First-principles data

monoclinic HfO2, defect pair of magnesium incorporated on the hafnium sublattice and nitrogen incorporated on the oxygen sublattice, defect charge +2, S = 1/2, O position (3 × Hf, d_avg = 2.08 Å), ~C1 point symmetry by DFT-HSE06 -> total spin population on the Hf atoms 0.05 electrons, total spin population on the Mg atoms 0.02 electrons, total spin population on the N atoms 0.56 electrons, total spin population on the O atoms 0.37 electrons
the gas-phase dissociative electron attachment e⁻ + SeH(tBu) → Se(tBu)⁻ + H by CCSD(T)//ωB97X-D3(BJ) (remark: not checked against measurements) -> minimum energy thermochemically required for the reaction at 0 K 1.30 eV